When an In atom (bonded to 6 O at 2.10 to 2.38 Å) in low-density amorphous InGaZnO₄ (5.24 g/cm³) (melt-quench model no. 5, without defects) is calculated with HSE06 on r²SCAN geometries (remark: such values missed their lab check, which had only other elements; a learned potential made the glass; the sign means little, as η is near 1), the ¹¹⁵In quadrupolar coupling constant C_Q is -198 MHz.
We ran ωB97X-D3(BJ) on gaseous AlF3(OMe2)⁻ (doublet, in loosely held pieces, anion of: (dimethyl ether)trifluoroaluminium) (remark: the ion is at best metastable) and found that its Hirshfeld atomic charge of Al is 0.18 e, its Hirshfeld charge per F atom is -0.37 e, its Hirshfeld Nα − Nβ for the Al atom is 0.85 and its Hirshfeld spin density on each fluorine atom is 0.05.
We ran transition-state theory on rev-vdW-DF2//r²SCAN+rVV10 on the reaction Zr(NMe2)4 → Zr(NMe2)3* + NMe2* (Zr(NMe2)4 = tetrakis(dimethylamido)zirconium) at a full inhibitor layer of acetylacetone (enol) (bound by Hacac → C5H7O2* + ½ H2; 2.7 per nm²) on bare W(110) (1.48 nm² cell, gas at 10 Pa) (remark: not checked against measurements; from a constrained structure, not a true saddle; the inhibitors move aside, over an unknown barrier; the product can fall back, so it assumes a further step that takes 1 s; with estimated vibrations) and found that its log10 of the net rate per site in s⁻¹ at 150 °C, ignoring competing reactions is -37.5, its log10 of the net rate per site in s⁻¹ at 250 °C, ignoring competing reactions is -34.3 and its log10 of the net rate per site in s⁻¹ at 350 °C, ignoring competing reactions is -32.1.
We ran r²SCAN+rVV10//rev-vdW-DF2 on the sublimation 2 Sm(C2H12B2N)3(s) → Sm2B12C12H72N6(g) (C2H12B2N has SMILES [BH3-][N+]([BH3-])(C)C) (chain structure, space group P21/c, 4 formula units per primitive cell) (remark: the same calculation in rev-vdW-DF2 missed its lab check on differences between like compounds) and found that its static sublimation energy without vibrational contributions is 205.0 kJ mol⁻¹ and its enthalpy of sublimation at 298 K, estimated as the static sublimation energy minus 2RT is 200.1 kJ mol⁻¹.